Calculated properties

Crystal; Symmetry; Case; Method; Remark; Result
KLaO₂; R3̄m, #166; neutral vacancy on the lanthanum sublattice (V(La)), 28-atom supercell; PBEsol; -; "net spin moment of the cell 3 μB; largest spin moment on one atom 0.222 μB"
IrCo₂NiAl₄; P4/mmm, #123; zinc on the nickel site (Zn(Ni)), 1/4 substitution; PBEsol; doubtful; net spin moment of the cell 3.611 μB